amorphous SiO2 surface with an OH density of 4.1 nm⁻², reaction benzaldehyde → C7H6O* (in which the surface's O-Si bond parts), 1.45 nm² surface unit cell, gas-phase pressure of 10 Pa by transition-state theory on ωB97M-V//r2SCAN+rVV10 (remark: r2SCAN+rVV10 missed its lab check on sticking probabilities; one patch of a glass that a learned potential made; the slab has a lower form) -> Arrhenius activation energy referenced to the adsorbed state at 250 °C 2.07 eV, common logarithm of the forward reaction rate coefficient (per second, from the adsorbed state) at 250 °C -7.5, log10 of the reverse rate constant in s⁻¹ at 250 °C -7.6, log10 of the probability of reaction per gas-surface collision at 250 °C -14.4
isolated Co adatom on one W layer pseudomorphic with Ta(110) by transition-state theory on PBEsol with r2SCAN+rVV10's prefactor (remark: not checked against measurements; the added element's arrangement is assumed) -> site-to-site jump frequency per path along the easiest direction at 25 °C 66 s⁻¹, site-to-site jump frequency per path along the easiest direction at 100 °C 8100 s⁻¹, site-to-site jump frequency per path along the easiest direction at 250 °C 1.9e+06 s⁻¹, site-to-site jump frequency per path along the easiest direction at 400 °C 4.1e+07 s⁻¹
bare α-Al2O3(0001), surface Al atom (bonded to 3 O, and to Cl of the adsorbate; 0.5 Å above the adsorbate-free surface's top heavy atom) beside intact adsorbed BCl3, coverage 0.73 per nm² by HSE06 ΔSCF on r2SCAN+rVV10 geometries (remark: its lab check passed, but had no case like this; its calibration, in a metal, may not carry over; at best metastable, as a reacted form is lower; a bond of the surface opens) -> aluminum 2p3/2 ionisation energy referred to the adsorbate-free surface's vacuum level after calibration against a single measured line 79.54 eV
SiH3I(ads) on TiSi(210) (Si-term., b < c < a) by optB88-vdW//rev-vdW-DF2 (remark: the same calculation in rev-vdW-DF2 missed its lab check) -> adsorption energy (negative values indicate binding) -1.68 eV, formation energy relative to SiH4(g), HI(g) and H2(g) -2.35 eV
In in place of one Cu atom 2.1 Å below the Cu(111) surface by r2SCAN+rVV10 on rescaled rev-vdW-DF2 geometries (remark: the same calculation in rev-vdW-DF2 missed its lab check on pure metals) -> energy change on replacing one copper atom with indium drawn from gaseous InH3 less 3/2 H2, the removed atom going to solid copper -1.56 eV, energy change on moving the impurity to this site from an equivalent site 4.1 Å below the surface 0.05 eV
TiN(111) bearing a full monolayer of O on the next N sites, one third of them capped with H, vs. amorphous HfO2 at 6.7 OH/nm², initial uptake of tetrakis(dimethylamido)hafnium after the inhibitor bis(dimethylamino)dimethylsilane (100 Pa; a full layer wherever it stays), precursor pressure of 10 Pa by transition-state theory on optB88-vdW//r2SCAN+rVV10 (no better than guessing on published processes) (remark: r2SCAN+rVV10 missed its lab check on sticking probabilities; first steps on ideal surfaces, not a film's selectivity; one patch of a glass that a learned potential made; the limits are for a further step that takes 1 s or no time; this approach missed its lab check on selectivity; uptake on HfO2 is rough; uptake on oxidised TiN is rough) -> lower limit of the base-10 logarithm of the rate of uptake on oxidised TiN relative to that on HfO2 at 150 °C 7.1, lower limit of the base-10 logarithm of the rate of uptake on oxidised TiN relative to that on HfO2 at 250 °C 7.9, lower limit of the base-10 logarithm of the rate of uptake on oxidised TiN relative to that on HfO2 at 350 °C 8.4, log10 of the oxidized-TiN/HfO2 uptake rate ratio, upper limit, at 150 °C 14.0, log10 of the oxidized-TiN/HfO2 uptake rate ratio, upper limit, at 250 °C 13.6, log10 of the oxidized-TiN/HfO2 uptake rate ratio, upper limit, at 350 °C 13.3
an isolated pair of neutral Kr and Re atoms, lowest electronic state found, the interaction energy over the bare nuclei's repulsion by scalar-relativistic r2SCAN (remark: not checked against measurements) -> ratio of the interatomic potential to the unscreened nuclear Coulomb repulsion at 0.35 Å 0.0827, ratio of the interatomic potential to the unscreened nuclear Coulomb repulsion at 0.4 Å 0.0648, ratio of the interatomic potential to the unscreened nuclear Coulomb repulsion at 0.45 Å 0.0515, ratio of the interatomic potential to the unscreened nuclear Coulomb repulsion at 0.5 Å 0.0409, ratio of the interatomic potential to the unscreened nuclear Coulomb repulsion at 0.6 Å 0.0257, ratio of the interatomic potential to the unscreened nuclear Coulomb repulsion at 0.7 Å 0.0170
aqueous reaction H2SO4 + Zn(OH)(OZn(OH)(H2O)2)(H2O)2 → Zn(OH)(OS(O)2(OH))(H2O)2 + Zn(OH)2(H2O)2, undissociated solutes at 1 mol L⁻¹ in pure water, no explicit solvent molecules by PBE0-D3(BJ)/SMD//B3LYP-D4 (remark: checked against only a few measurements) -> ΔG of reaction (25 °C) -75.5 kJ/mol